Computed values

At the r²SCAN level, ZnAl2SiO6 (space group P-31m) shows a formation energy per atom of -2.73 eV/atom.
According to r²SCAN, BaSr3Pt5 (space group Amm2, orthorhombic) has a formation energy per atom of -0.88 eV/atom.
At the r²SCAN level, Cu2RuO3 (space group R-3m) shows a largest atomic magnetic moment of 0.84 μ_B, a saturation magnetization of 0.36 T, an absolute DOS spin polarization at EF of 100 % and a ferromagnetic stabilization energy relative to the lowest competing magnetic order of 45 meV per magnetic atom.
According to r²SCAN, BaMn3S4 (space group Ama2, orthorhombic) has a density of 3.65 g/cm^3, an energy above the convex hull of competing phases of 39 meV atom⁻¹ and an atomization energy per atom of 4.37 eV/atom.
At the r²SCAN+U level, ferric orthophosphate (space group P-1, triclinic) shows a calculated smallest valence-to-conduction band separation at the same k-point of 2.94 eV.
At the r²SCAN level, MgSc2O4 (space group Cmc21, orthorhombic) shows a density of 4.01 g/cm^3, an energy above the convex hull of competing phases of 79 meV atom⁻¹ and an atomization energy per atom of 6.54 eV/atom.
At the r²SCAN+rVV10 level, InTe2 (space group Pmma, orthorhombic) shows a density of 5.72 g/cm^3, an energy above the convex hull of competing phases of 10 meV atom⁻¹ and an atomization energy per atom of 2.90 eV/atom.
According to r²SCAN, Ti2W3C3 (space group R-3m) has a net spin moment of 0.00 Bohr magnetons per atom.
At the r²SCAN level, YbZnCl5 (space group C2/m, monoclinic) shows a largest atomic magnetic moment of 0.86 μ_B, a saturation magnetization of 0.00 T and a ferromagnetic stabilization energy relative to the lowest competing magnetic order of -2.4 meV per magnetic atom.
According to derived from r²SCAN and from AFQMC on cohesion (with the RPA's size correction), Be2SiON2 (space group Cmc21, orthorhombic) has an E_coh/V (AFQMC) of 0.746 eV/Å³.
According to r²SCAN, ilmenite MgIrO3 has a cell volume per atom of 10.6 Å^3/atom.
According to HSE, wurtzite lithium bromide (space group P63mc, hexagonal) has a calculated E_gap of 6.21 eV. Experimentally, LiBr (rock salt, Fm-3m) has a band gap of 7.6 eV (mostly low-temperature values).
At the r²SCAN level, Mg3Mo (space group P4/nmm, tetragonal) shows a formation energy per atom of 0.07 eV/atom.
According to r²SCAN+U, K4Fe3GaO8 (space group P21/c) (remark: the magnetic order is undecided) has a largest atomic magnetic moment of 3.73 μ_B, a saturation magnetization of 0.00 T and a ferromagnetic stabilization energy relative to the lowest competing magnetic order of -147 meV per magnetic atom.
At the PBEsol+DMFT at 600 K with a fixed double counting, paramagnetic level, CaLaTiNbO6 (space group Cc, monoclinic) (double counting: fixed, bands: pbesol, kelvin: 600) shows a DMFT spectral gap in the paramagnetic state of 0.0 eV, a DMFT mass enhancement of 1.52, an electronic specific heat coefficient γ per formula unit from dynamical mean-field theory of 18.2 mJ/(mol K²), a max. long-lived local moment mz (DMFT, PM phase) of 0.38 μ_B and a largest unscreened (instantaneous) local moment along one axis within DMFT of 1.54 μ_B.
According to r²SCAN, the (22-1) face of Ti2Mn3Al (space group C2/m, monoclinic) has a work function Φ of 4.22 eV.